DFT results

We ran PBE+D3(BJ) on the (110) β-CSi surface (hydrogen-terminated film, 6.1 Å thick) (remark: doubtful: it includes the strain energy of another functional's geometry) and found that its surface energy relative to the bulk and H2 molecules is 0.227 J/m². We ran PET-OMAD-S (machine-learned potential) on the (001) Si surface (#12) (hydrogen-terminated film, 11.1 Å thick) and found that its surface energy relative to the bulk and H2 molecules is -0.024 J/m². We ran PBE+D3(BJ) on the (11-20) surface of Sn2GeSi (R3m) (8.4 Å film, hydrogen-capped) (remark: doubtful: it includes the strain energy of another functional's geometry) and found that its surface energy relative to the bulk and H2 molecules is 0.277 J/m². When the (10-10) Si3Sn surface (#164) (hydrogen-terminated film, 7.0 Å thick) is calculated with DFT-PBE, the surface energy relative to the bulk and H2 molecules is 0.107 J/m². We ran rev-vdW-DF2 on the (11-20) wurtzite GeSi surface (#186) (hydrogen-terminated film, 3.9 Å thick) (remark: doubtful: it includes the strain energy of another functional's geometry) and found that its surface energy relative to the bulk and H2 molecules is 0.348 J/m². When the (001) surface of Ge (P43212) (10.5 Å film, hydrogen-capped) is calculated with DFT (LDA) (remark: doubtful: it includes the strain energy of another functional's geometry), the surface energy relative to the bulk and H2 molecules is 0.216 J/m². We ran DFT (r2SCAN) on the (11-20) surface of SnGe (R-3m) (4.3 Å film, hydrogen-capped) (remark: doubtful: it includes the strain energy of another functional's geometry) and found that its surface energy relative to the bulk and H2 molecules is 0.297 J/m². We ran DFT (r2SCAN) on the (10-10) surface of lonsdaleite (C) (P63/mmc) (13.1 Å film, hydrogen-capped) (remark: doubtful: it includes the strain energy of another functional's geometry) and found that its surface energy relative to the bulk and H2 molecules is -0.668 J/m².